Computed values

Within rev-vdW-DF2, InGaAl4Se6 (Cm) (+3.38% shear strain between [010] and [001]) is found to have an E_strained − E_unstrained of 0.667 meV/atom and a shear stress component of 0.245 GPa.